Simulation summary

crystal  symmetry  method  mixing energy relative to SnSi5C6 and SnGe5C6 in the Cm structure [meV atom⁻¹]
SnSi2Ge3C6  No. 8  PBEsol  7.981